Calculated properties

Co3IrGe4 (space group C2/m)
functional: DFT-r2SCAN
density of states within about 0.2 eV of the Fermi level: 0.500 states/eV per atom
shear modulus (Hill average): 83.71 GPa
Young's modulus (Hill average): 213.8 GPa
Poisson's ratio (Hill average): 0.277
longitudinal speed of sound in a polycrystal: 5.223 km/s
transverse speed of sound in a polycrystal: 2.901 km/s